DFT results

We ran DFT-PBEsol on orthorhombic CrCuO3SSr2 in Pmmn (up-up-down-down spin configuration) and found that its mean distance to the closest neighbouring atom is 2.170 Å.
When HfCuGe in P63/mmc is calculated with DFT-r2SCAN, the mean distance to the closest neighbouring atom is 2.530 Å.
We ran DFT-r2SCAN on orthorhombic Ag3Re5 in Cmm2 (in the unit cell of Nb5Ag3) and found that its mean distance to the closest neighbouring atom is 2.712 Å and its ⟨d⟩ from the Re site to its 14 NNs is 2.971 Å.
When alpha-Ga2O3 in R-3c ([11-20]–[1-100] shear strain: +2.25%) is calculated with DFT-r2SCAN, the mean distance to the closest neighbouring atom is 1.925 Å, the shortest Ga–neighbor distance in the first coordination shell is 1.920 Å and the distance from gallium to the furthest atom in its first coordination sphere is 2.094 Å.
When tetragonal NaSbZn in P4/nmm (biaxially strained by +3% in the (001) plane, cell otherwise fixed) is calculated with DFT-r2SCAN, the mean distance to the closest neighbouring atom is 2.956 Å, the shortest Sb–neighbor distance in the first coordination shell is 2.796 Å and the distance from antimony to the furthest atom in its first coordination sphere is 2.796 Å.
We ran DFT-HSE06 on 4H-CSi ([1-100]–[11-20] shear strain: +4.5%) and found that its mean distance to the closest neighbouring atom is 1.866 Å, its shortest Si–neighbor distance in the first coordination shell is 1.865 Å and its distance from silicon to the furthest atom in its first coordination sphere is 1.898 Å.
When orthorhombic Br4Fr3K in Cmmm (uniaxial [010] strain of +3%, laterally clamped) is calculated with DFT-HSE06, the mean distance to the closest neighbouring atom is 3.616 Å, the shortest K–neighbor distance in the first coordination shell is 3.523 Å and the distance from potassium to the furthest atom in its first coordination sphere is 3.626 Å.
We ran DFT-PBEsol on Lu6In2N in Fm-3m (on the lattice of Sc6In2N) and found that its mean distance to the closest neighbouring atom is 2.428 Å and its first-shell ⟨d⟩ at the Lu site is 2.221 Å.
When Al2MgO4 spinel (biaxially strained by -1.5% in the (110) plane, cell otherwise fixed) is calculated with DFT-HSE06, the mean distance to the closest neighbouring atom is 1.898 Å, the shortest Al–neighbor distance in the first coordination shell is 1.894 Å and the distance from aluminum to the furthest atom in its first coordination sphere is 1.904 Å.
We ran DFT-r2SCAN on trigonal F6GeMg in P-31c (in the unit cell of MgTiF6) and found that its mean distance to the closest neighbouring atom is 1.837 Å and its ⟨d⟩ from the Ge site to its 6 NNs is 1.812 Å.
When monoclinic O8Si3Ti in P2/m (biaxially strained by +1.5% in the (001) plane, cell otherwise fixed) is calculated with DFT-r2SCAN, the mean distance to the closest neighbouring atom is 1.815 Å, the shortest O–neighbor distance in the first coordination shell is 1.788 Å and the distance from oxygen to the furthest atom in its first coordination sphere is 2.013 Å.
When rhombohedral CoGePdSi3 in R3m (in the unit cell of CoNiGeSi3) is calculated with DFT-r2SCAN, the mean distance to the closest neighbouring atom is 2.254 Å and the ⟨d⟩ from the Pd site to its 8 NNs is 2.416 Å.
We ran r²SCAN+rVV10 on orthorhombic CdO4Sn3 in Amm2 (in the unit cell of Sn3ZnO4) and found that its mean distance to the closest neighbouring atom is 2.162 Å and its ⟨d⟩ from the Cd site to its 4 NNs is 2.254 Å.
We ran DFT-HSE06 on scheelite-type AsLaO4 (in the unit cell of LaSbO4) and found that its mean distance to the closest neighbouring atom is 1.854 Å and its ⟨d⟩ from the As site to its 4 NNs is 1.715 Å.
When rhombohedral Cd2Pb2S3Se in R3m (in the unit cell of Pb2Zn2S3Se) is calculated with DFT-PBEsol, the mean distance to the closest neighbouring atom is 2.708 Å and the ⟨d⟩ from the Cd site to its 6 NNs is 2.669 Å.
When cubic LiLuNiPb in F-43m (biaxially strained by +1.5% in the (001) plane, cell otherwise fixed) is calculated with DFT-HSE06, the mean distance to the closest neighbouring atom is 2.854 Å, the shortest Li–neighbor distance in the first coordination shell is 2.854 Å and the distance from lithium to the furthest atom in its first coordination sphere is 2.854 Å.
We ran DFT-PBEsol on monoclinic AgLiPb2S3 in Cm (in the unit cell of NaLiPb2S3) and found that its mean distance to the closest neighbouring atom is 2.588 Å and its ⟨d⟩ from the Ag site to its 4 NNs is 2.595 Å.
We ran DFT-PBEsol on cubic IrRu7 in Fm-3m (in the unit cell of IrNi7) and found that its mean distance to the closest neighbouring atom is 2.494 Å and its ⟨d⟩ from the Ru site to its 12 NNs is 2.494 Å.
When ZrSnSi2O8 in I-4 (+3% biaxial strain in the (001) plane, other dimensions held) is calculated with DFT-r2SCAN, the mean distance to the closest neighbouring atom is 1.761 Å, the shortest Si–neighbor distance in the first coordination shell is 1.673 Å and the distance from silicon to the furthest atom in its first coordination sphere is 1.682 Å.
When tetragonal AgAlIrNb in P4_2/mmc (in the unit cell of NbIrCuAl) is calculated with DFT-r2SCAN, the mean distance to the closest neighbouring atom is 2.678 Å and the ⟨d⟩ from the Ag site to its 14 NNs is 2.854 Å.
We ran DFT-r2SCAN on ZrHfSi in I4/mmm (on the lattice of ZrTiSi) and found that its mean distance to the closest neighbouring atom is 2.694 Å and its ⟨d⟩ from the Hf site to its 8 NNs is 2.719 Å.
When triclinic As2CdCoMgO8 in P1 (biaxially strained by +1.6% in the (001) plane, cell otherwise fixed) is calculated with DFT-PBEsol, the mean distance to the closest neighbouring atom is 1.797 Å, the shortest Mg–neighbor distance in the first coordination shell is 1.980 Å and the distance from magnesium to the furthest atom in its first coordination sphere is 2.172 Å.
When monoclinic Ir2NiSe4 in C2/m (uniaxial [001] strain of -2.4%, laterally clamped) is calculated with DFT-r2SCAN, the mean distance to the closest neighbouring atom is 2.469 Å, the shortest Ir–neighbor distance in the first coordination shell is 2.456 Å and the distance from iridium to the furthest atom in its first coordination sphere is 2.792 Å.
We ran DFT-r2SCAN on orthorhombic Rh3ScZr2 in Immm (in the unit cell of Zr2TiRh3) and found that its mean distance to the closest neighbouring atom is 2.682 Å and its ⟨d⟩ from the Sc site to its 8 NNs is 2.686 Å.
When rhombohedral Cr6Fe7 in R-3m (in the unit cell of Fe7Mo6) is calculated with DFT-PBEsol (remark: doubtful), the mean distance to the closest neighbouring atom is 2.445 Å and the first-shell ⟨d⟩ at the Cr site is 2.766 Å.
We ran DFT-r2SCAN on AuGe4 in Ccce (+2.4% biaxial strain in the (010) plane, other dimensions held) and found that its mean distance to the closest neighbouring atom is 2.666 Å, its shortest Ge–neighbor distance in the first coordination shell is 2.654 Å and its distance from germanium to the furthest atom in its first coordination sphere is 2.760 Å.
When orthorhombic CoSnV2 in Immm (in the unit cell of V2CoGa) is calculated with DFT-r2SCAN, the mean distance to the closest neighbouring atom is 2.476 Å and the ⟨d⟩ from the Sn site to its 14 NNs is 2.693 Å.
When orthorhombic Cu2GeSSe2 in Cmc2_1 ([100]–[010] shear strain: +1.12%) is calculated with DFT-HSE06, the mean distance to the closest neighbouring atom is 2.313 Å, the shortest Cu–neighbor distance in the first coordination shell is 2.306 Å and the distance from copper to the furthest atom in its first coordination sphere is 2.471 Å.
When anti-CdCl2-type CY2 ([11-20]–[0001] shear strain: +2.25%) is calculated with DFT-r2SCAN, the mean distance to the closest neighbouring atom is 2.484 Å, the shortest C–neighbor distance in the first coordination shell is 2.484 Å and the distance from carbon to the furthest atom in its first coordination sphere is 2.490 Å.
When tetragonal Ge2Ti in I4/mmm (in the unit cell of MoGe2) is calculated with DFT-r2SCAN, the mean distance to the closest neighbouring atom is 2.690 Å and the ⟨d⟩ from the Ti site to its 10 NNs is 2.714 Å.
When trigonal GeS7Se3Ti4 in P3m1 (in the unit cell of GeSn4S7Se3) is calculated with r²SCAN+rVV10, the mean distance to the closest neighbouring atom is 2.505 Å and the ⟨d⟩ from the Ti site to its 6 NNs is 2.512 Å.
We ran DFT-r2SCAN on orthorhombic Au2Ba in Imma (in the unit cell of BaHg2) and found that its mean distance to the closest neighbouring atom is 3.192 Å and its ⟨d⟩ from the Au site to its 10 NNs is 3.473 Å.